When an O atom (bonded to 2 Ga and 1 Zn; 2.97 Å from the defect) at an O vacancy holding one H (charge -1; as H on metal; the missing O was bonded to 3 Ga; nearest metals Ga at 1.2 Å, Ga at 1.8 Å, Ga at 2.8 Å, Ga at 2.9 Å and Zn at 3.5 Å) in amorphous Ga-Zn oxide (Ga:Zn = 2:1) is calculated with HSE06 on r2SCAN geometries (remark: such values missed their lab check; a learned potential made the glass; metals trap two of the electrons; the sign means little, as η is near 1), the ¹⁷O quadrupole coupling C_Q (eQV_zz/h) is -3.95 MHz.
We ran LAK on r2SCAN geometries on an O atom (bonded to 1 In and 2 Ga; 3.29 Å from the defect) at an O vacancy (charge 0; the missing O was bonded to 3 Ga; nearest metals Ga at 1.5 Å, Ga at 1.6 Å, Ga at 2.1 Å, Ga at 3.3 Å and Ga at 3.4 Å) in amorphous indium gallium oxide with an atomic In:Ga ratio of 1:5 (remark: such values missed their lab check; a learned potential made the glass) and found that its ¹⁷O quadrupole coupling C_Q (eQV_zz/h) is 4.92 MHz.
We ran LAK on r2SCAN geometries on an O atom (bonded to 4 In; 3.18 Å from the defect) at an O vacancy (charge +2; the missing O was bonded to 2 In and 1 Ga; nearest metals Ga at 2.0 Å, In at 2.5 Å, In at 3.0 Å, In at 3.2 Å and Ga at 3.4 Å) in amorphous In-Ga oxide (In:Ga = 3:1) (remark: such values missed their lab check; a learned potential made the glass; includes a lasting rearrangement of the glass) and found that its ¹⁷O quadrupole coupling C_Q (eQV_zz/h) is -4.85 MHz.
When an O atom (bonded to 2 In, 1 Ga and 1 Zn; 2.90 Å from the defect) at interstitial H (charge -1; as H on metal; nearest metals Zn at 1.6 Å, In at 1.9 Å, Zn at 2.5 Å, Ga at 3.5 Å and Ga at 3.5 Å) in amorphous-phase InGaZnO₄ is calculated with LAK on r2SCAN geometries (remark: such values missed their lab check; a learned potential made the glass; usually not the lowest form at this charge), the ¹⁷O quadrupole coupling C_Q (eQV_zz/h) is 1.57 MHz.
We ran r2SCAN with semicore states on an O atom (bonded to 3 Ga at 1.87 to 1.91 Å) in amorphous gallium zinc oxide with an atomic Ga:Zn ratio of 1:2 (non-defective cell, melt-quench realization 3) (remark: such values missed their lab check; a learned potential made the glass) and found that its ¹⁷O quadrupole coupling C_Q (eQV_zz/h) is 5.86 MHz.
When an O atom (bonded to 2 In and 1 Ga; to 3 In and 1 Ga without the defect; 3.02 Å from the defect) at an O vacancy holding one H (charge -1; as H on metal; the missing O was bonded to 4 In; nearest metals In at 1.9 Å, In at 2.1 Å, In at 2.4 Å, In at 2.9 Å and Ga at 3.5 Å) in a-InGaZnO (In:Ga:Zn = 3:2:1) is calculated with LAK on r2SCAN geometries (remark: such values missed their lab check; a learned potential made the glass; it may ionize in a larger cell; metals trap two of the electrons, and in HSE06 such forms are almost never as stable as charge +1), the ¹⁷O quadrupole coupling C_Q (eQV_zz/h) is 2.43 MHz.
When an O atom (bonded to 2 Ga and 1 Zn; 3.48 Å from the defect) at interstitial H (charge +1; as a hydroxyl; nearest metals Ga at 2.5 Å, In at 2.6 Å, Zn at 2.7 Å, In at 2.8 Å and Ga at 2.8 Å) in a-InGaZnO (In:Ga:Zn = 2:3:1) is calculated with LAK on r2SCAN geometries (remark: such values missed their lab check; a learned potential made the glass), the ¹⁷O quadrupole coupling C_Q (eQV_zz/h) is 5.28 MHz.
When an O atom (bonded to 1 In and 2 Ga; to 2 In and 2 Ga without the defect; 3.27 Å from the defect) at an O vacancy holding one H (charge -1; as H on metal; the missing O was bonded to 1 In and 2 Ga; nearest metals Ga at 1.8 Å, In at 2.1 Å, Ga at 2.4 Å, In at 3.0 Å and Ga at 3.6 Å) in amorphous indium gallium oxide with an atomic In:Ga ratio of 1:2 is calculated with r2SCAN (remark: such values missed their lab check; a learned potential made the glass; it may ionize in a larger cell; metals trap two of the electrons, and in HSE06 such forms are almost never as stable as charge +1), the ¹⁷O quadrupole coupling C_Q (eQV_zz/h) is -3.46 MHz and the electric field gradient asymmetry parameter is 0.13.
When an O atom (bonded to 4 In; 3.85 Å from the defect) at interstitial H (charge +1; as a hydroxyl; nearest metals In at 2.4 Å, In at 2.7 Å, In at 2.8 Å, In at 2.9 Å and In at 3.7 Å) in amorphous-phase In₂O₃ is calculated with r2SCAN (remark: such values missed their lab check; a learned potential made the glass), the ¹⁷O quadrupole coupling C_Q (eQV_zz/h) is 3.21 MHz and the electric field gradient asymmetry parameter is 0.16.
We ran LAK on r2SCAN geometries on an O atom (bonded to 1 In, 1 Ga and 2 Zn; 2.54 Å from the defect) at an O vacancy (charge +2; the missing O was bonded to 2 In and 2 Zn; nearest metals In at 2.2 Å, Zn at 2.5 Å, Zn at 2.5 Å, Zn at 2.9 Å and Zn at 3.2 Å) in a-InGaZnO (In:Ga:Zn = 5:1:6) (remark: such values missed their lab check; a learned potential made the glass; includes a lasting rearrangement of the glass) and found that its ¹⁷O quadrupole coupling C_Q (eQV_zz/h) is -2.90 MHz.
When an O atom (bonded to 1 Ga and 3 Zn; 2.88 Å from the defect) at an O vacancy holding one H (charge +1; as H on metal; the missing O was bonded to 1 In, 1 Ga and 1 Zn; nearest metals Ga at 1.7 Å, Zn at 1.8 Å, In at 2.3 Å, Zn at 3.4 Å and In at 3.5 Å) in amorphous In-Ga-Zn oxide (In:Ga:Zn = 5:1:3) is calculated with r2SCAN (remark: such values missed their lab check; a learned potential made the glass), the ¹⁷O quadrupole coupling C_Q (eQV_zz/h) is -3.47 MHz and the electric field gradient asymmetry parameter is 0.73.
We ran LAK on r2SCAN geometries on an O atom (bonded to 1 In and 3 Zn at 1.95 to 2.27 Å) in amorphous indium zinc oxide with an atomic In:Zn ratio of 1:2 (non-defective cell, melt-quench realization 3) (remark: such values missed their lab check; a learned potential made the glass) and found that its ¹⁷O quadrupole coupling C_Q (eQV_zz/h) is -2.28 MHz.
We ran LAK on r2SCAN geometries on an O atom (bonded to 3 Ga; 3.01 Å from the defect) at an O vacancy (charge 0; the missing O was bonded to 1 In and 2 Ga; nearest metals Ga at 1.5 Å, In at 1.6 Å, Ga at 2.6 Å, Ga at 3.3 Å and In at 3.4 Å) in amorphous In-Ga oxide (In:Ga = 1:1) (remark: such values missed their lab check; a learned potential made the glass) and found that its ¹⁷O quadrupole coupling C_Q (eQV_zz/h) is 5.90 MHz.
When an O atom (bonded to 3 In; to 4 In without the defect; 2.94 Å from the defect) at an O vacancy with one H 3.4 Å away (charge -1; as H on metal; the missing O was bonded to 3 In and 1 Zn; the metals nearest to the vacant site are In at 1.7 Å, In at 2.0 Å, In at 2.4 Å, In at 2.5 Å and Zn at 3.7 Å) in amorphous indium zinc oxide with an atomic In:Zn ratio of 5:1 is calculated with LAK on r2SCAN geometries (remark: such values missed their lab check; a learned potential made the glass; the structure isn't a minimum in HSE06; it may ionize in a larger cell; metals trap two of the electrons, and in HSE06 such forms are almost never as stable as charge +1), the ¹⁷O quadrupole coupling C_Q (eQV_zz/h) is 3.56 MHz.
We ran LAK on r2SCAN geometries on an O atom (bonded to 2 Ga and 2 Zn; 3.88 Å from the defect) at an O vacancy holding two H (charge +2; as one H on metal and a hydroxyl; the missing O was bonded to 1 Ga and 3 Zn; nearest metals Ga at 1.8 Å, Zn at 1.9 Å, Zn at 2.5 Å, Ga at 3.2 Å and Zn at 3.2 Å) in amorphous gallium zinc oxide with an atomic Ga:Zn ratio of 1:5 (remark: such values missed their lab check; a learned potential made the glass) and found that its ¹⁷O quadrupole coupling C_Q (eQV_zz/h) is 1.97 MHz.
When an O atom (bonded to 2 In and 2 Zn; 2.88 Å from the defect) at an O vacancy holding one H (charge -1; as H on metal; the missing O was bonded to 1 In, 1 Ga and 1 Zn; nearest metals Zn at 1.7 Å, Ga at 1.7 Å, In at 2.3 Å, In at 2.8 Å and Zn at 3.2 Å) in a-InGaZnO (In:Ga:Zn = 2:1:3) is calculated with r2SCAN (remark: such values missed their lab check; a learned potential made the glass; it may ionize in a larger cell; metals trap two of the electrons, and in HSE06 such forms are almost never as stable as charge +1; the sign means little, as η is near 1), the ¹⁷O quadrupole coupling C_Q (eQV_zz/h) is -2.49 MHz and the electric field gradient asymmetry parameter is 0.93.
When an O atom (bonded to 1 Ga and 3 Zn; 2.91 Å from the defect) at interstitial H (charge -1; as H on metal; nearest metals Zn at 1.6 Å, Zn at 1.7 Å, Zn at 2.9 Å, Zn at 3.1 Å and Zn at 3.2 Å) in a-InGaZnO (In:Ga:Zn = 1:3:6) is calculated with r2SCAN (remark: such values missed their lab check; a learned potential made the glass; usually not the lowest form at this charge; includes a lasting rearrangement of the glass), the ¹⁷O quadrupole coupling C_Q (eQV_zz/h) is 1.87 MHz and the electric field gradient asymmetry parameter is 0.83.
When an O atom (bonded to 4 Zn; 3.74 Å from the defect) at interstitial H (charge +1; as a hydroxyl; nearest metals Zn at 2.3 Å, Zn at 2.4 Å, Zn at 2.5 Å, Zn at 2.6 Å and Zn at 3.1 Å) in amorphous In-Zn oxide (In:Zn = 1:5) is calculated with r2SCAN (remark: such values missed their lab check; a learned potential made the glass), the ¹⁷O quadrupole coupling C_Q (eQV_zz/h) is -3.44 MHz and the electric field gradient asymmetry parameter is 0.72.
We ran r2SCAN on an O atom (bonded to 4 In; 3.53 Å from the defect) at an O vacancy holding one H (charge +1; as H on metal; the missing O was bonded to 4 In; nearest metals In at 2.1 Å, In at 2.2 Å, In at 2.3 Å, In at 2.8 Å and In at 3.8 Å) in amorphous In-Ga-Zn oxide (In:Ga:Zn = 4:1:1) (remark: such values missed their lab check; a learned potential made the glass) and found that its ¹⁷O quadrupole coupling C_Q (eQV_zz/h) is -3.05 MHz and its electric field gradient asymmetry parameter is 0.65.
When an O atom (bonded to 4 In; 3.02 Å from the defect) at interstitial H (charge -1; as H on metal; nearest metals Zn at 1.6 Å, Zn at 1.7 Å, In at 2.9 Å, In at 3.3 Å and Zn at 3.6 Å) in amorphous In-Zn oxide (In:Zn = 2:1) is calculated with r2SCAN (remark: such values missed their lab check; a learned potential made the glass; usually not the lowest form at this charge; includes a lasting rearrangement of the glass), the ¹⁷O quadrupole coupling C_Q (eQV_zz/h) is -2.71 MHz and the electric field gradient asymmetry parameter is 0.68.
When an O atom (bonded to 3 Ga; 3.08 Å from the defect) at interstitial H (charge -1; as H on metal; nearest metals Ga at 1.6 Å, Ga at 2.1 Å, Ga at 2.5 Å, Ga at 3.0 Å and Ga at 3.7 Å) in amorphous Ga-Zn oxide (Ga:Zn = 5:1) is calculated with r2SCAN (remark: such values missed their lab check; a learned potential made the glass; usually not the lowest form at this charge; includes a lasting rearrangement of the glass), the ¹⁷O quadrupole coupling C_Q (eQV_zz/h) is 5.91 MHz and the electric field gradient asymmetry parameter is 0.14.
We ran r2SCAN on an O atom (neighbours Ga at 1.94 Å (which has 4 O), Ga at 2.12 Å (5 O), In at 2.15 Å (6 O), In at 2.30 Å (4 O); 2.18 Å from the defect) at an O vacancy with one H 3.5 Å away (charge -1; as H on metal; the missing O was bonded to 1 In and 2 Ga; the metals nearest to the vacant site are In at 1.5 Å, Ga at 1.7 Å, In at 2.6 Å, Ga at 2.9 Å and Ga at 3.2 Å) in a-InGaZnO (In:Ga:Zn = 1:2:1) (remark: such values missed their lab check; a learned potential made the glass; metals trap two of the electrons, and in HSE06 such forms are almost never as stable as charge +1) and found that its ¹⁷O quadrupole coupling C_Q (eQV_zz/h) is 1.15 MHz and its electric field gradient asymmetry parameter is 0.53.
When an O atom (bonded to 3 Ga and 1 Zn; 3.33 Å from the defect) at an O vacancy holding one H (charge -1; as H on metal; the missing O was bonded to 1 Ga and 3 Zn; nearest metals Zn at 1.7 Å, Ga at 1.7 Å, Zn at 1.8 Å, Zn at 2.1 Å and Zn at 3.7 Å) in amorphous gallium zinc oxide with an atomic Ga:Zn ratio of 1:1 is calculated with LAK on r2SCAN geometries (remark: such values missed their lab check; a learned potential made the glass; it may ionize in a larger cell; metals trap two of the electrons), the ¹⁷O quadrupole coupling C_Q (eQV_zz/h) is -2.88 MHz.
When an O atom (bonded to 3 In and 1 Ga; 3.35 Å from the defect) at an O vacancy (charge 0; the missing O was bonded to 3 In; nearest metals In at 1.6 Å, In at 1.9 Å, In at 2.3 Å, In at 3.3 Å and In at 3.5 Å) in amorphous indium gallium oxide with an atomic In:Ga ratio of 2:1 is calculated with LAK on r2SCAN geometries (remark: such values missed their lab check; a learned potential made the glass), the ¹⁷O quadrupole coupling C_Q (eQV_zz/h) is -3.95 MHz.